{"formula": "amorphous InGaZnO4", "case": "H atom (neighbours Zn at 1.78 Å (which has 4 O), Ga at 1.80 Å (4 O), In at 2.08 Å (5 O); nearest O at 2.41 and 2.43 Å) at interstitial H (charge -1; as H on metal; nearest metals Zn at 1.8 Å, Ga at 1.8 Å, In at 2.1 Å, In at 2.7 Å and Zn at 3.1 Å)", "xc": "r²SCAN", "remark": "such values missed their lab check, which had only other elements; a learned potential made the glass; usually not the lowest form at this charge", "nuclear quadrupole coupling constant C_Q of ²H [MHz]": 0.045, "quadrupolar asymmetry parameter ηQ": 0.75}
{"formula": "amorphous SiO2 with 4.1 OH per nm², carrying the product of O-H* + RuCpEt(CO)2 → O-Ru(C5H5)(CO)2* + C2H6", "case": "reaction Ru(C5H5)(CO)2* + H2 → RuH(CO)2* + CpH, 1.45 nm² cell, gas at 10 Pa", "xc": "transition-state theory on r²SCAN+rVV10", "remark": "not checked against measurements; one patch of a glass that a learned potential made; other bonds change too; the precursor's own reaction is doubtful; the slab has a lower form; with estimated vibrations", "log₁₀ of the net reaction rate per surface site (s⁻¹) at 150 °C, side reactions ignored": -18.7, "log₁₀ of the net reaction rate per surface site (s⁻¹) at 250 °C, side reactions ignored": -14.4, "log₁₀ of the net reaction rate per surface site (s⁻¹) at 350 °C, side reactions ignored": -11.5, "log₁₀ of the net reaction rate per surface site (s⁻¹) at 450 °C, side reactions ignored": -9.3}